First-principles data

Calculations on Pd on the Al site in cubic Al₃Sc (Pm-3m, no. 221) with r²SCAN (remark: not checked against measurements) yield a solution energy (against bulk Pd and bulk Al) of -1.24 eV.
With RPBE, we obtain for one Ru adatom on strained Ir(111) (εxx = εyy = +3%) (remark: the same calculation in r2SCAN+rVV10 missed its lab check on metal adatoms; functionals disagree on its spin) an adsorption energy from the free atom (negative if bound) of -4.818 eV.
With r2SCAN on r2SCAN+rVV10 geometries, we obtain for a Si atom (bonded to 3 H and N, and to N of the surface) of intact adsorbed trisilylamine on pristine TiN(100) (adsorption density 0.86 nm⁻²) (remark: at best metastable, as a reacted form is lower) a Bader charge of Si (ground state) of 2.83 e, a Bader charge of Si (with the core hole, counting its charge) of 2.10 e and an adsorbate's gain of Bader electrons with the core hole (which overstates the charge transfer) of 0.78.
With optB88-vdW//rev-vdW-DF2, we obtain for Mo(NH₂)F₃ on Mo/N-terminated β-Mo₂N(001) (remark: the same calculation in rev-vdW-DF2 missed its lab check) a formation energy (against Mo(s), HF(g), NH3(g) and H2(g)) of -5.37 eV.
Calculations on an O atom (bonded to 2 In and 2 Zn; 2.69 Å from the defect) at an O vacancy holding two H (charge 0; as two H on metals; the missing O was bonded to 4 In; nearest metals In at 2.3 Å, In at 2.6 Å, In at 2.6 Å, In at 2.8 Å and Zn at 3.0 Å) in a-InZnO (In:Zn = 1:2) with LAK on r2SCAN geometries (remark: such values missed their lab check; a learned potential made the glass) yield a quadrupole coupling C_Q of ¹⁷O of 3.29 MHz.
With optB88-vdW//rev-vdW-DF2, we obtain for CCN(ads) → C2(ads) + N(ads) on the Rh(111) surface (remark: not checked against measurements) a reaction energy (each species adsorbed separately) of 0.37 eV.
With r2SCAN+rVV10//rev-vdW-DF2, we obtain for ScI3 adsorbed on Sc/Si-terminated ScSi(010) (axes c < a < b) (remark: the same calculation in rev-vdW-DF2 missed its lab check on binding energies) a harmonic free energy of adsorption at 10 Pa (200 °C) of -3.01 eV, a harmonic free energy of adsorption at 10 Pa (300 °C) of -2.73 eV and a harmonic free energy of adsorption at 10 Pa (400 °C) of -2.45 eV.
With RPBE, we obtain for theta-phase CuAl₂, (101)[010] symmetric tilt GB, Sn on Cu site (area per solute atom of 0.92 nm²) (remark: not checked against measurements; a lower structure of the clean boundary exists) a Rice-Wang change in the work of separation per solute atom (negative if embrittling) (solute at its most stable site on either fracture surface) of -1.55 eV.